Calculated properties

Calculations on the (Mn_Ga–In_Ga) defect complex in hexagonal gallium mononitride (charge -1, spin 5/2, about Cs symmetry, nucleus: Ga with 4 N at 1.90 to 1.96 Å, 3.18 Å from the atom with the most spin, mean of 2 alike) with DD-PBE0 on HSE06 geometries (remark: the isotropic part lacks core polarization) yield an isotropic hf interaction constant a of ⁶⁹Ga of 8.96 MHz and a ⁶⁹Ga anisotropic hyperfine parameter b (A∥ = a + 2b) of 0.54 MHz.